Computed values

## Ag2Nb4O7(SeO3)4 (P-1)
r2SCAN results
electron density of states mass: 1.5 m_e
effective density of conduction states at 300 K: 4.8e+19 per cm³
distance to the next conduction band: 0.26 eV
hole mass: 11 m_e
hole density of states mass: 6.6 m_e
effective density of valence states at 300 K: 4.3e+20 per cm³

## Fr₂MgH₄ (I4/mmm)
r2SCAN results
electron density of states mass: 1.0 m_e
effective density of conduction states at 300 K: 2.7e+19 per cm³
distance to the next conduction band: 1.41 eV
hole mass: 1.1 m_e
hole density of states mass: 3.4 m_e
effective density of valence states at 300 K: 1.6e+20 per cm³

## PbTcBr₆ (C2/m)
r²SCAN+rVV10 results
electron density of states mass: 8.5 m_e
effective density of conduction states at 300 K: 6.2e+20 per cm³
distance to the next conduction band of its spin: 0.00 eV
hole mass: 1.8 m_e
hole density of states mass: 5.5 m_e
effective density of valence states at 300 K: 3.2e+20 per cm³

## LaMoO₄ (I4₁/a)
r²SCAN+U results
electron density of states mass: 2.9 m_e
effective density of conduction states at 300 K: 1.2e+20 per cm³
distance to the next conduction band of its spin: 0.00 eV
distance to the conduction bottom of the other spin: 0.45 eV
hole mass: 4.3 m_e
hole density of states mass: 5.8 m_e

## Pb₃(SeO₃)₂I₂ (C2/c)
r2SCAN results
electron density of states mass: 0.55 m_e
effective density of conduction states at 300 K: 1e+19 per cm³
distance to the next conduction band: 0.21 eV
hole mass: 2.0 m_e
hole density of states mass: 4.6 m_e
effective density of valence states at 300 K: 2.5e+20 per cm³

## LaU₂O₆ (P2₁)
r²SCAN+U results
electron density of states mass: 6.9 m_e
effective density of conduction states at 300 K: 4.5e+20 per cm³
distance to the next conduction band of its spin: 0.01 eV
distance to the conduction bottom of the other spin: 0.56 eV
hole mass: 9.4 m_e
hole density of states mass: 5.4 m_e

## Ba₂PrRuO₆ (Fm3̄m)
r2SCAN results
electron density of states mass: 1.5 m_e
effective density of conduction states at 300 K: 4.4e+19 per cm³
distance to the next conduction band of its spin: 0.50 eV
hole mass: 2.7 m_e
hole density of states mass: 3.5 m_e
effective density of valence states at 300 K: 1.6e+20 per cm³

## CsLi2ICl2 (P21/m)
r²SCAN+rVV10 results
electron density of states mass: 0.41 m_e
effective density of conduction states at 300 K: 6.6e+18 per cm³
distance to the next conduction band: 0.35 eV
hole mass: 3.5 m_e
hole density of states mass: 3.7 m_e
effective density of valence states at 300 K: 1.8e+20 per cm³

## Ba₂CuWO₆ (I4/mmm)
r2SCAN results
electron density of states mass: 8.7 m_e
effective density of conduction states at 300 K: 6.4e+20 per cm³
distance to the next conduction band of its spin: 1.56 eV
hole mass: 1.9 m_e
hole density of states mass: 7.6 m_e
effective density of valence states at 300 K: 5.2e+20 per cm³

## AgV(SO₄)₂ (R3̄)
r²SCAN+U results
electron density of states mass: 4.8 m_e
effective density of conduction states at 300 K: 2.7e+20 per cm³
distance to the next conduction band of its spin: 1.71 eV
distance to the conduction bottom of the other spin: 1.27 eV
hole mass: 5.7 m_e
hole density of states mass: 7.1 m_e

## C₈H₁₁BO₄ (P1̄)
r²SCAN+rVV10 results
electron density of states mass: 5.4 m_e
effective density of conduction states at 300 K: 3.2e+20 per cm³
distance to the next conduction band: 0.19 eV
hole mass: 5.1 m_e
hole density of states mass: 7.4 m_e
effective density of valence states at 300 K: 5e+20 per cm³

## Ag₂ScGaS₄ (I4̄)
r2SCAN results
electron density of states mass: 1.1 m_e
effective density of conduction states at 300 K: 2.8e+19 per cm³
distance to the next conduction band: 0.60 eV
hole mass: 3.3 m_e
hole density of states mass: 6.7 m_e
effective density of valence states at 300 K: 4.3e+20 per cm³